Simulation summary

## KAgPtF6 (P312)
PET-MAD-S 1.6+D3(BJ) (machine-learned potential) results
remark: without LO-TO splitting
top zone-centre optical mode: 592 cm⁻¹